Calculations on an iridium dopant on a silicon site (Ir_Si) in beta-silicon nitride (P63/m) with DD-RSH-CAM yield an emission width at 300 K (electron capture at charge 0) of 0.69 eV. Calculations on wurtzite AlN alloyed with Zn and Ta at 33.3% and 16.7% of the cation sites, respectively (zero stress, one Al24Zn16Ta8N48 special quasirandom structure (SQS)) with PBEsol (remark: the same calculation in r2SCAN+rVV10 missed its lab check; linear only in small strains) yield an electromechanical coupling kt² of 11.8 %. Calculations on Al on C's site next to As on C's site in C (Fd-3m) (in its lowest form at each charge) with DD-r²SCAN yield a lowest principal value of the elastic dipole (positive if it expands the crystal) (charge +2, Fermi level at the valence band top) of 20.4 eV, a middle principal value of the elastic dipole (positive if it expands the crystal) (charge +2, Fermi level at the valence band top) of 66.0 eV and a highest principal value of the elastic dipole (positive if it expands the crystal) (charge +2, Fermi level at the valence band top) of 66.0 eV. Calculations on a C atom (bonded to 3 H and N; C-N 1.45 Å; one of 2 alike) of intact adsorbed SiMe2(NMe2)2 on O(2×2)/Ru(0001) surface with hcp-site O at 1/4 ML coverage (areal coverage of 0.99 per square nanometer) with r²SCAN on r²SCAN+rVV10 geometries yield a Bader charge of C (ground state) of 0.41 e. Calculations on an unsupported ultrathin film of rutile-phase GeO2 (P42/mnm) consisting of 6 cation planes parallel to (110) (clean surface) with one-shot HSE06 on r²SCAN+rVV10 orbitals and geometries (remark: this method missed its lab check; the k-mesh can miss a band edge) yield an ionisation energy (from the bulk band edge, mean of both faces) of 9.38 eV. With HSE06, we obtain for interstitial helium diffusion in 3C-silicon carbide (F-43m) (path: the lowest for long-range travel, charge 0) (remark: not checked against measurements) a migration barrier of 1.57 eV, a migration volume (positive if pressure raises the barrier) of 1.8 Å³, a slope of the migration barrier with tensile biaxial strain in the (001) plane of -35 meV/%, a slope of the migration barrier with tensile strain under uniaxial stress along [110] (minimum over orientations) of -59 meV/% and a slope of the migration barrier with tensile strain under uniaxial stress along [110] (maximum over orientations) of 23 meV/%. Calculations on *Al(CH3)ClI → *Al(CH3)I + *Cl on theta-CuAl2(001) (Al-terminated) with rev-vdW-DF2 (remark: this method missed its lab check) yield an activation barrier from the adsorbed reactant of 0.35 eV and an energy of the transition state relative to the gas-phase reactant of -1.46 eV. With transition-state theory on PBEsol with r²SCAN+rVV10's prefactor, we obtain for a single Cu adatom at an Si-substituted A-type step of Cu(111), with every second edge atom replaced by Si (remark: the same calculation in r2SCAN+rVV10 missed its lab check on barriers; the added element's arrangement is assumed; only a scale, as the barrier is under 3 kT) a rate per path of hopping on the terrace (100 °C) of 1.2e+11 s⁻¹, a rate per path of hopping on the terrace (250 °C) of 2.7e+11 s⁻¹ and a rate per path of hopping on the terrace (400 °C) of 4.2e+11 s⁻¹. With PBEsol on rescaled r²SCAN geometries, we obtain for a free-standing 0.85 nm thick (110) film of IrAl (Pm-3m) (4 atomic layers, 300 K, current along [1-10]) (remark: not checked against measurements) a ballistic conductance per width of 6.45 G₀/nm, a ballistic conductance per cross-sectional area of 0.591 ×10¹⁵ S/m², a ratio to the bulk's ballistic conductance per area of 1.84 and a ratio to the bulk's conductivity (at the same constant relaxation time) of 1.45. Calculations on a C atom (bonded to 3 C; C-C 1.35 to 1.51 Å; one of 2 alike) of gaseous pentamethylcyclopentadiene (C5Me5H) (isolated molecular species) with RPBE ΔSCF on r²SCAN+rVV10 geometries yield a core-level C 1s binding energy (from the vacuum level, calibrated to one measured line) of 289.17 eV and a core-level C 1s binding-energy shift (relative to C bonded to 4 H in gaseous CH4) of -1.67 eV. With HSE06 (partly with r²SCAN force constants) + T-matrix and Boltzmann transport, we obtain for oxygen on a lattice site (O_Ge) in germanium-I (charge q = 0, with off-site relaxation of O, n_def = 1×10²⁰ cm⁻³) (remark: the same calculation in r2SCAN missed its lab check; from a small supercell, whose images affect the defect strongly; rough, as an atom is too loosely held to be harmonic; rough, as it relaxed to another structure than r2SCAN's; that move may be an artifact of one k-point; rough, as its distortion may be an artifact of one k-point) a lattice thermal conductivity at 200 K of 25.5 W/(m K), a lattice thermal conductivity at 400 K of 17.2 W/(m K) and a lattice thermal conductivity at 600 K of 13.2 W/(m K). With r²SCAN+rVV10, we obtain for a free-standing (110) film of 6 cation layers cut from tetragonal (P42/nmc) HfO2 (indexed on a 3.6 × 3.6 × 5.2 Å cell, with 2 × (O added as a peroxide) on each face per 26 Å² cell) (remark: not checked against measurements) a change from the bulk in the spacing between cation layers 1 and 2 (counted from the surface, mean of both faces) of -0.7 %, a change from the bulk in the spacing between cation layers 2 and 3 (counted from the surface, mean of both faces) of 0.1 % and a change from the bulk in the spacing between cation layers 3 and 4 (counted from the surface, mean of both faces) of 0.1 %.